{"compound": "AgAlTe2", "space_group": "P21/c", "method": "PBEsol", "reciprocal of the direction-averaged inverse hole effective mass [m_e]": 0.618}